First-principles data

## tetragonal Ga₃CuP₂Se₂ (space group P4̄m2)
HSEsol results
calculated Eg (direct): 1.508 eV

## hexagonal Rh₆AlSi₄ (space group P6̄m2)
DFT-r2SCAN results
D_calc: 8.244 g/cm3
average nearest-neighbor distance ⟨dNN⟩: 2.416 Å
lattice parameter a: 7.074 Å
length of lattice vector c: 3.517 Å
average distance from the Al site to its 12 nearest neighbors: 2.926 Å